First-principles data

| Formula | Symmetry | System | Method | Remark | Result |
|---|---|---|---|---|---|
| WTi2VSi4 | Pmm2 | (001) biaxial strain, ε∥ = -2.25%, ε⊥ = 0 | SevenNet-l3i5 (machine-learned potential) | doubtful: it relaxed to a cell whose proportions differ from the given one's by over 8% | energy relative to the unstrained cell 21.48 meV/atom; mean in-plane stress, positive in tension -11.24 GPa |
| FeCo7 | Cmm2 | ε_[010] = +1%, uniaxial | MACE-MPA-0 (machine-learned potential) | - | energy relative to the unstrained cell 1.038 meV/atom; uniaxial stress, positive in tension 2.994 GPa |
| ordered Sn1.5Ge1.5N4 | Pm | -1% equibiaxial strain in (001) | PET-OMat-S+D3(BJ) (machine-learned potential) | - | energy relative to the unstrained cell 1.740 meV/atom; mean in-plane stress, positive in tension -2.037 GPa |
| hexagonal tungsten(VI) oxide | P6/mmm | ε_[1-100] = +2%, uniaxial | DFT-PBEsol | - | energy relative to the unstrained cell 6.449 meV/atom; uniaxial stress, positive in tension 7.137 GPa |
| rutile TiO2 | P42/mnm | +3% biaxial strain in the (100) plane | GFN1-xTB (tight binding) | - | energy relative to the unstrained cell 13.49 meV/atom; mean in-plane stress, positive in tension 7.736 GPa |
| ReBiO4 | Cmcm | ε_[001] = -2%, uniaxial | PET-MAD-S 1.6 (machine-learned potential) | - | energy relative to the unstrained cell 3.049 meV/atom; uniaxial stress, positive in tension -3.754 GPa |
| HgZn3S4 | P-4m2 | +2.4% biaxial strain in the (001) plane, other dimensions held | DFT-PBEsol | - | energy relative to the unstrained cell 10.98 meV/atom; mean in-plane stress, positive in tension 3.382 GPa |
| ordered W0.5Mo0.5Ru3 | P-6m2 | (11-20) biaxial strain, ε∥ = -4.5%, ε⊥ = 0 | MACE-MPA-0 (machine-learned potential) | - | energy relative to the unstrained cell 171.7 meV/atom; mean in-plane stress, positive in tension -47.16 GPa |